Simulation summary

hexagonal GaN, arsenic interstitial, q = +3, without phonon-carrier scattering, orientational average / PBEsol (partly with r2SCAN force constants) + T-matrix and Boltzmann transport (remark: the same calculation in r2SCAN missed its lab check on dopants that give free carriers; the defect's scattering is probably a little low; rough, as an atom is too loosely held to be harmonic) / κ_lat(300 K) at a defect concentration of 1×10¹⁷ cm⁻³: 224 W/m-K / phonon thermal conductivity at room temperature and a defect density of 1 × 10¹⁸ cm⁻³: 216 W/m-K / lattice heat conductivity for 1 × 10¹⁹ defects per cubic centimeter at room temperature: 168 W/m-K / lattice thermal conductivity κ_L (300 K, 1e20 defects/cm³): 70.0 W/m-K
O2 Zr1 (#29), polar orthorhombic structure with a > c > b, pulled along [010], all other stress components relaxed to zero / r²SCAN / lowest normal-mode frequency of a small supercell at tensile strain ε = 12.5% (centre-of-mass translations omitted, negative for an unstable mode): 1.08 THz
amorphous SiO2 with 1.4 free OH per nm², etch step (*O)2SiF2 + HF(g) + H2O(g) → (*O)SiF3 + *OH + H2O(g) (HF breaking the Si-O back bond, with H2O as the proton's relay; once the site has reacted with 1 HF), at the Si that starts bonded to F at 1.58, F at 1.58, O at 1.59 and O at 1.61 Å, whose 1.61 Å bond breaks, 1.45 nm² cell / r2SCAN+rVV10 (remark: one patch of a glass that a learned potential made; one site of one small amorphous model; other bonds change too; the surface is metastable, as it has a lower form) / zero-point contribution to ΔE_rxn from separated reactants to separated products: 0.08 eV
wurtzite AlN (P63mc), Ti on Al's site next to Zr on Al's site, in its lowest form at each charge / DD-r2SCAN (remark: the spin is unsure; not checked against measurements) / minimum principal component of the elastic dipole tensor, charge state -1, Fermi level at the valence band maximum (positive for expansion): 2.7 eV / P_2 (principal elastic dipole components ordered P_1 ≤ P_2 ≤ P_3, positive = expansive), q = -1, E_F = E_VBM: 29.6 eV / most positive principal value of the elastic dipole tensor for charge state -1, Fermi level pinned at the VBM (positive for an expansive defect): 31.5 eV
bare Pd(111), F atom (bonded to 3 Pd of the surface; one of 2 alike) of reacted XeF2 (split into Xe (on Pd) and 2 × F (on Pd)), coverage 0.95 per nm² / RPBE ΔSCF on r2SCAN+rVV10 geometries (remark: its lab check passed, but had no case like this; other products may be lower) / BE(F 1s) relative to the Fermi edge with single-line experimental calibration: 682.08 eV
Ge4 S3 Se1 (#2), tantalum interstitial, chemically ordered alloy / DD-RSH-CAM (remark: a lower state may be missing; spin-orbit coupling matters here, and is left out; less sure for a partly filled d or f shell; this method missed its lab check) / (3+/2+) thermodynamic transition level above the valence band edge: 0.86 eV / (3+/2+) thermodynamic transition level below the conduction band edge: 0.71 eV / (2+/0) thermodynamic transition level above the valence band edge: 0.91 eV / (2+/0) thermodynamic transition level below the conduction band edge: 0.66 eV / (0/-) thermodynamic transition level above the valence band edge: 0.94 eV / (0/-) thermodynamic transition level below the conduction band edge: 0.63 eV
H2* dissociation to 2 H* on NiAl(110) (Al/Ni termination, 4.3 N(CH3)2/nm² precoverage), surface cell area 0.94 nm² / harmonic transition-state theory on r2SCAN+rVV10//rev-vdW-DF2 (remark: the same calculation in rev-vdW-DF2 missed its lab check on clean surfaces' barriers; the barrier may be far too high, as the path may not begin at the reactant's lowest pose; any barrier to entering the layer is left out) / common logarithm of the reaction probability per surface collision from the gas phase at 300 °C, layer blocking not included: -1.6
HBr on clean amorphous Al2O3, coverage 0.90 per nm², reacted: split into Br (on Al) and H (on O), 1 Br-H bond opened / rev-vdW-DF2//r2SCAN+rVV10 (remark: not checked against measurements; one small patch, and a learned potential made the glass; other products may be lower) / E_ads for reactive adsorption from the gas phase (negative if exothermic): -2.16 eV